DFT results

* non-crystalline InGaZnO4, Zn atom (neighbours O at 1.88, 1.89 and 1.94 Å; nearest metal Zn at 2.84 Å; 2.19 Å from the defect) at an O vacancy (charge +2; the missing O was bonded to 2 In and 2 Zn; nearest metals Zn at 2.2 Å, In at 2.4 Å, In at 2.4 Å, Ga at 3.0 Å and Zn at 3.5 Å): r²SCAN ΔSCF (remark: not checked against measurements; a learned potential made the glass; includes a lasting rearrangement of the glass; without the cell's charged background, about 0.2 eV higher per unit of positive charge) core-level Zn 2p binding-energy shift (relative to its element's mean in the defect-free film) 0.81 eV